Calculated properties

- amorphous In-Ga-Zn-O (In:Ga:Zn = 3:1:1), O atom (bonded to 1 In, 1 Ga and 1 Zn at 1.84 to 2.21 Å), pristine structure from quench run 3: HSE06 on r2SCAN geometries (remark: such values missed their lab check; a learned potential made the glass) nuclear quadrupole coupling constant C_Q of ¹⁷O 4.56 MHz